{"compound": "Pt₇Ag₆", "space_group": "#166", "method": "r2SCAN", "shortest Pt–Pt distance [Å]": 2.62, "shortest Ag–Ag distance [Å]": 2.74, "nearest-neighbour bond length d(Pt–Ag) [Å]": 2.85}